Simulation summary

Formula; Symmetry; System; Functional; Remark; Result
SiH3CH3* → CH3* + SiH3* on silicon-terminated tetragonal WSi2(112) with 14.5 preadsorbed Si atoms/nm²; -; slab area 1.24 × 10⁻¹⁴ cm² per cell; rev-vdW-DF2; "this method missed its lab check on clean surfaces' barriers; the surface itself rearranges; an adsorbed state may be short-lived; the layer rearranges into a lower form than its reference; the search may have missed a lower arrangement of the layer"; reverse activation barrier from the separately adsorbed products 3.30 eV
zincblende ZnSe; F-43m, No. 216; selenium monovacancy (V_Se), charge state +2; r2SCAN meta-GGA; -; "q_Bader(Zn) averaged over 4 atoms 3.1 Å from the defect center 0.77 e; q_Bader(Se) averaged over 12 atoms 4.0 Å from the defect center -0.79 e"
tellurantimony (Sb2Te3); -; nickel-on-antimony substitution (Ni_Sb); r2SCAN+rVV10 with HSE06 band edges; "a further charge may be stable; this method missed its lab check"; q_max (stable charge states) 0.00 e
cubic Y2O3; Ia-3, No. 206; aluminum-on-yttrium substitution (Al_Y), charge +1, spin 1/2, on the Y site with 6 O at a mean 2.28 Å, about C1 symmetry, nucleus: Y with 6 O at 2.21 to 2.35 Å, 2.32 Å from the atom with the most spin; r2SCAN on HSE06 geometries; the isotropic part lacks core polarization; "⁸⁹Y isotropic hyperfine coupling constant 5.80 MHz; ⁸⁹Y uniaxial hyperfine constant (A∥ − a_iso)/2 -0.16 MHz"
quartz (SiO2); P3221, No. 154; sulfur-magnesium pair (S_O–Mg_Si), minimum-energy configuration at every charge state; r2SCAN meta-GGA; not checked against measurements; "(−1/−2) double acceptor level above the valence band 3.60 eV; pressure coefficient of the (-1/-2) charge transition level with respect to the valence band edge 65 meV/GPa; pressure coefficient of E_C − ε(-1/-2) 28 meV/GPa"
(110) facet of ZnF2; -; ligand transfer F* + GeCl4 → Cl* + GeFCl3, which hands Cl to a top Zn atom (originally bonded to 5 F), periodic surface cell, 1.65 nm² in area; rev-vdW-DF2//r2SCAN+rVV10; not checked against measurements; "energy of the most stable bound state found, relative to the separated reactants -0.87 eV; ΔE from the most strongly bound state found to the isolated products 0.72 eV"
Si-I; -; fluorine-selenium pair (F_i–Se_Si), charge 0, spin 1/2, about Cs symmetry, nucleus: Si with 4 Si at 2.36 to 2.37 Å, 5.83 Å from the atom with the most spin, mean of 6 alike; r2SCAN on HSE06 geometries; "probably depends on the cell's size; sensitive to the k-mesh; the isotropic part lacks core polarization"; "²⁹Si isotropic hf coupling (A_xx + A_yy + A_zz)/3 -18.7 MHz; anisotropic ²⁹Si hyperfine constant b (A∥ = a + 2b) -0.29 MHz"
the gas-phase protolysis SiCl(CH3)3 + CH3C(O)OH → Si(CH3)3(OC(CH3)(O)) + HCl; -; -; transition-state theory with Eckart tunneling on PBE0-D3(BJ)//ωB97X-D3(BJ); the same calculation in ωB97M-V missed its lab check on rates; "log10 rate constant (cm3 molecule-1 s-1, 100 °C, high-P limit) -27.8; log10 rate constant (cm3 molecule-1 s-1, 200 °C, high-P limit) -25.2; log10 rate constant (cm3 molecule-1 s-1, 300 °C, high-P limit) -23.4; log10 rate constant (cm3 molecule-1 s-1, 400 °C, high-P limit) -22.2"
anatase TiO2; I41/amd; Cr on Ti's site, net spin 2 μB at charge +2 and 1 μB at charge +1; DD-r2SCAN + one-dimensional multiphonon theory with HSE06 coupling; "the same atoms are lower as another defect; the spin is unsure; the host also self-traps holes; from an extrapolated curve; such values missed their lab check badly, and real capture can be far faster"; hole capture cross section by direct multiphonon emission at 300 K for the defect in charge state +1 1e-15 cm²
hexagonal BN; -; carbon-carbon pair (C_B–C_B), at the measured lattice, charge +1, spin 1/2, about C2v symmetry, nucleus: N with 1 C at 1.39 Å and 2 B at 1.46 to 1.47 Å, 1.39 Å from the atom with the most spin, mean of 2 alike; r2SCAN on HSE06 geometries; in a test radical the isotropic part was over 25% off the all-electron value; "¹⁴N isotropic hyperfine coupling constant 0.96 MHz; axial part b of the ¹⁴N hyperfine interaction (A∥ = a_iso + 2b) 3.19 MHz"
non-crystalline In–Ga–Zn oxide with [In]:[Ga]:[Zn] = 1:4:1; -; "O atom (bonded to 3 Ga; 3.62 Å from the defect) at interstitial H (charge +1; as a hydroxyl; nearest metals Ga at 2.3 Å, Ga at 2.4 Å, Ga at 2.7 Å, Ga at 3.0 Å and Ga at 3.0 Å)"; LAK on r2SCAN geometries; "such values missed their lab check; a learned potential made the glass"; ¹⁷O quadrupole coupling constant (C_Q) 4.47 MHz
β-Ga2O3; C2/m; Be on Ga's site next to a vacancy of Ga, charge -1, spin 1/2, on the Ga site with 4 O at a mean 1.84 Å and the Ga site with 6 O at a mean 2.00 Å, about C1 symmetry, nucleus: Ga with 4 O at 1.81 to 1.85 Å, 4.07 Å from the atom with the most spin; PBEsol on HSE06 geometries; "this charge is never the stable one; the ground state is unsure; the isotropic part lacks core polarization"; "A_iso(⁶⁹Ga) 8.16 MHz; Ga-69 dipolar hyperfine constant A_dip (A∥ = A_iso + 2A_dip) 1.16 MHz"
non-crystalline In–Ga–Zn oxide with [In]:[Ga]:[Zn] = 2:1:1; -; O atom (neighbours In at 2.02 Å (which has 5 O), In at 2.06 Å (6 O), In at 2.12 Å (6 O)), quenched structure 6, no defects, broadening of 1 eV, energy axis shifted so the ZnO peak matches experiment; LAK with a full core hole on r2SCAN geometries; "such values missed their lab check; a learned potential made the glass"; "oxygen K-edge XAS onset (0.25 Mb cross-section threshold) 531.06 eV; center of gravity of the O K-edge absorption from 528 to 548 eV 538.66 eV; photon energy of the 1st of 3 absorption maxima at the oxygen K edge 532.3 eV; photon energy of O K-edge absorption peak 2 of 3 540.0 eV; energy of the 3rd of 3 absorption maxima at the oxygen K edge 544.5 eV"
substitutional Cl on the Al site at the Σ3 (112)[1-10] symmetric tilt grain boundary of CsCl-type IrAl; -; Al substitutional site, 1.3 Å off the boundary plane, 1 solute/0.88 nm²; r2SCAN meta-GGA; not checked against measurements; segregation energy relative to a substitutional site in bulk IrAl (negative = favorable segregation) -1.12 eV
initially bare Cu(111), then modified (added O: 4.6 per nm²); -; recoil ejection of O from the surface, kick along the outward normal to the O atom, which has 3 O-Cu bonds to the surface and is outermost, 0.66 nm² cell at 0 K; r2SCAN molecular dynamics; "this method missed its lab check on differences between elements' cohesive energies; from the kinematics of one elastic head-on hit from behind, so not a sputtering threshold"; "He ion energy required to give the threshold recoil in a head-on elastic collision 7.80 eV; Ne ion energy required to give the threshold recoil in a head-on elastic collision 5.06 eV; Ar ion energy required to give the threshold recoil in a head-on elastic collision 6.12 eV; Kr ion energy required to give the threshold recoil in a head-on elastic collision 9.28 eV; Xe ion energy required to give the threshold recoil in a head-on elastic collision 12.9 eV; critical electron-beam energy for recoil ejection 35.2 keV"
hydrogenated silicon-rich silicon nitride (SRN, a-SiN:H, H atomic fraction 13%) represented by Si52N56H16; -; reaction Si-H + NH3 → Si-NH2 + H2 of one molecule with one Si-H bond, at one 1.48 Å bond picked as typical, with the attacked Si bonded to H at 1.48, N at 1.75, N at 1.76 and Si at 2.25 Å, and the leaving H to 1 Si; r2SCAN+rVV10; "not checked against measurements; the glass is a bond-switching model"; relative energy ΔE of the reactant complex (free gas + empty glass = 0) -0.41 eV